compound, space group, theory, formation energy [eV per atom]
YbLu2Te4, P2/m, r2SCAN+rVV10, -1.63